Simulation summary

GaSe-type AlSe in a parallel bilayer, interlayer slip from the AbbA BccB to the AbbA CaaC stacking, sites lettered from the bottom, anions in capitals / rev-vdW-DF2 (remark: not checked against measurements; sensitive to the choice of valence shells) / binding energy per area between adjacent layers: 16.15 meV/Å² / activation energy for interlayer sliding: 13.37 meV per unit cell / area-normalized sliding barrier: 1.095 meV/Å² / max. interlayer shear stress: 254 MPa
C-type Y₂O₃, zinc-on-yttrium substitution, charge 0, spin 1/2, on the Y site with 6 O at a mean 2.28 Å, about C1 symmetry, nucleus: Y with 6 O at 2.25 to 2.29 Å, 2.26 Å from the atom with the most spin / r2SCAN on HSE06 geometries (remark: a lower, rearranged state exists; the isotropic part lacks core polarization) / isotropic hyperfine constant a of yttrium-89: 8.35 MHz / anisotropic ⁸⁹Y hyperfine parameter b (A∥ = a + 2b): 0.13 MHz
low quartz (SiO₂), carbon-carbon pair (C(O)–C(O)), in its lowest form at each charge / DD-r2SCAN (remark: depends on the cell's size; not checked against measurements) / lowest principal value of the force dipole tensor at defect charge q = 0 (positive when it dilates the crystal): -10.6 eV / intermediate eigenvalue of the elastic dipole tensor in charge state 0 (positive for lattice expansion): 0.0 eV / largest principal value of the elastic dipole tensor in charge state 0 (positive for lattice expansion): 2.1 eV
Al₈Mo₃ (C2/m, No. 12), Mo_Al antisite paired with an Al interstitial, lowest such form found, cell with β = 101° / PBEsol + dilute-defect thermodynamics with r2SCAN vibrations (remark: not checked against measurements) / base-10 logarithm of the equilibrium number of defects per lattice site at 400 °C in the stoichiometric compound: -36.2 / log10 of the equilibrium defect concentration per lattice site at 400 °C with 0.2 at.% excess Al: -43.3 / log10 of the equilibrium defect concentration per lattice site at 400 °C with 0.2 at.% excess Mo: -29.5
hydroxylated β-Ga2O3(010), with 5.8 terminal OH and 5.8 bridging OH per nm², O atom (in C2H6GaO; bonded to H and Ga, and to Ga of the surface; accepting an H bond from O) of the adsorbed product of the step O-GaEt2* + H2O → O-GaEt(OH)* + C2H6 (earlier: GaEt3 binds at O-H and loses Et as C2H6), coverage 0.73 per nm² / HSE06 ΔSCF on r2SCAN+rVV10 geometries (remark: not checked against measurements; the product may have lower forms) / O 1s binding energy shift relative to O bonded to 2 H in gas-phase H₂O: -2.66 eV
a single S adatom on Mo(211) / transition-state theory on PBEsol (remark: the same calculation in r2SCAN+rVV10 missed its lab check on barriers; the prefactor is assumed, and may be tenfold off) / site-to-site jump frequency per path along the easiest direction at 25 °C: 6.2e+06 s⁻¹ / site-to-site jump frequency per path along the easiest direction at 100 °C: 1.2e+08 s⁻¹ / site-to-site jump frequency per path along the easiest direction at 250 °C: 4.1e+09 s⁻¹ / site-to-site jump frequency per path along the easiest direction at 400 °C: 3.1e+10 s⁻¹
CCCC(CF₂)O* dissociating to CCCC(CF)O* + F* on Al/Cu-terminated θ-CuAl₂(101) / RPBE//rev-vdW-DF2 (remark: the surface itself rearranges) / activation energy from the adsorbed reactant: 0.68 eV
monoclinic HfO₂ (P2₁/c, No. 14), tungsten-vacancy pair (W(Hf)–V(O)), charge +2, spin 1, on the O site with 3 Hf at a mean 2.08 Å, about C1 symmetry / DD-PBE0 on HSE06 geometries / total net spin on hafnium atoms: 0.13 electrons / total net spin on oxygen atoms: 0.49 electrons / total net spin on tungsten atoms: 1.37 electrons
amorphous Al2SiO5, reaction Al-O + NH3 → Al-NH2 + H-O of one molecule with one Al-O bond, at one 1.7 Å bond picked for a low transition state, with the attacked Al bonded to 4 O, and the leaving O to 2 Al at an angle of 126° to the bond, at the transition state / r2SCAN+rVV10 (remark: a learned potential made the glass; other bonds change too; the attacked bond doesn't fully break) / atoms-in-molecules (AIM) charge on the Al undergoing attack: 2.50 e / Bader charge q(O) of the leaving atom: -1.55 e / q_Bader(N of the molecule): -1.58 e / Bader charge q(H) of the transferred atom: 0.60 e
non-crystalline In–Ga–Zn oxide with [In]:[Ga]:[Zn] = 1:4:1, Ga atom (neighbours O at 1.79, 1.80, 1.89 and 1.91 Å; nearest metal In at 2.80 Å; 2.71 Å from the defect) at an O vacancy (charge +2; the missing O was bonded to 3 Ga; nearest metals Ga at 2.4 Å, Ga at 2.7 Å, Ga at 2.9 Å, Ga at 3.3 Å and Ga at 3.5 Å) / DFT-r2SCAN (remark: such values missed their lab check; a learned potential made the glass) / C_Q(⁷¹Ga): -23.6 MHz / EFG tensor asymmetry: 0.42
clean Ge(001)-2×1, reaction SnCl2(g) → SnCl2* (addition to dangling bonds; the Sn atom bridges the two sites) at neighbouring atoms of two dimers in one row (bare Ge and bare Ge), 2.56 nm² cell / transition-state theory on rev-vdW-DF2//r2SCAN+rVV10 (remark: r2SCAN+rVV10 missed its lab check on barriers; a barrierless path may exist; a lower path may exist; the saddle may be that of another motion) / log₁₀ of the first-order rate constant for reaction from the adsorbed state, in s⁻¹, at 300 °C: 8.7 / log₁₀ of the first-order rate constant for reaction from the adsorbed state, in s⁻¹, at 400 °C: 9.3 / log₁₀ of the first-order rate constant for reaction from the adsorbed state, in s⁻¹, at 500 °C: 9.8
hydroxyl-terminated α-Al₂O₃(0001) (15.3 μ-OH/nm²), those unreacted O-H bonds that were held in place (14 per cell) around the step O-SiMe3* + TiCl4 → O-TiCl3* + SiMe3Cl (earlier: SiMe3(NMe2) binds at O-H and loses NMe2 as HNMe2), 1.4 nm² cell / finite-field PBEsol (remark: not checked against measurements; the product may have lower forms; each bond is taken as a local mode) / ΣI_IR of their stretches (after the step, E ∥ surface normal): 100 km/mol
Mo diffusion along the coincidence interface of Ru(0001) with Ta-terminated WC-type TaN(0001), matched at 16:13 surface cells, rotated by 13.9°, TaN strained by 2.2% and 2.2% / DFT-r2SCAN (remark: this method missed its lab check; an idealized interface; metastable, as the host can rebuild around the defect) / segregation energy, E_seg, with respect to the most stable bulk site in Ru (negative for attraction): -0.12 eV
regular Al-O bond in the near-interface region of Al₂O₃ on the As-terminated (001) surface of In₀.₅Ga₀.₅As, 1.0 Å into the amorphous Al2O3 from interface 1, the upper As-terminated (001) face of In0.5Ga0.5As against Al2O3, total charge 0, reaction: Al-O + HCl → Al-Cl + H-O / r2SCAN+rVV10 (remark: one path at one site in one model; the bonds that change differ from those named; an end point may not be fully relaxed; not checked against measurements) / ΔE_FS vs. neutral site + HCl(g): -0.27 eV
orthorhombic Sb₂S₃, titanium interstitial / r2SCAN+rVV10 with HSE06 band edges (remark: a lower state may be missing) / ZPL for capture of a valence-band hole (initial charge state +3): 0.99 eV / structural relaxation energy after a defect of charge +3 captures a hole: 0.39 eV / average phonon energy ⟨ħω⟩ for hole trapping at a defect of charge +3: 30 meV / lower bound to the Huang-Rhys S factor for hole capture at a centre in charge state +3: 13.1 / classical barrier for nonradiative hole capture in charge state +3: 0.23 eV / full width at half maximum of the emission band at 300 K for hole capture at charge +3: 0.35 eV
lone Ru adatom on two epitaxial Rh monolayers strained to the in-plane lattice of the underlying Cu(111) / transition-state theory on r2SCAN+rVV10 (remark: not checked against measurements; a lower site may have been missed; the adatom is metastable, as it's lower once it enters or rearranges the surface; a lower route may have been missed; the adatom is partly embedded, or the surface buckles under it; probably depends on the cell's size; functionals disagree on its spin; the slab's magnetism may be an artefact; the added element's arrangement is assumed; the prefactor is assumed, and may be tenfold off) / site-to-site jump frequency per path along the second-easiest direction at 25 °C: 1.4e+06 s⁻¹ / site-to-site jump frequency per path along the second-easiest direction at 100 °C: 3.7e+07 s⁻¹ / site-to-site jump frequency per path along the second-easiest direction at 250 °C: 1.7e+09 s⁻¹ / site-to-site jump frequency per path along the second-easiest direction at 400 °C: 1.6e+10 s⁻¹